Computed values

| formula | space group | system | theory | remark | 300 K lattice thermal conductivity at a defect density of 1E17 cm-3 [W/mK] | 300 K lattice thermal conductivity at a defect density of 1E18 cm-3 [W/mK] | phononic thermal conductivity at 300 K with 1 × 10¹⁹ defects per cubic centimetre [W/mK] | phonon thermal conductivity at 300 K and a defect density of 1 × 10²⁰ cm⁻³ [W/mK] | phonon thermal conductivity at 300 K and a defect density of 1 × 10²¹ cm⁻³ [W/mK] |
|---|---|---|---|---|---|---|---|---|---|
| cubic BAs | F-43m | interstitial Zn, charge +2, no free-carrier scattering | HSE06 (partly with r2SCAN force constants) + T-matrix and Boltzmann transport | the same calculation in r2SCAN missed its lab check on dopants that give free carriers | 1570 | 1220 | 474 | 137 | 55.3 |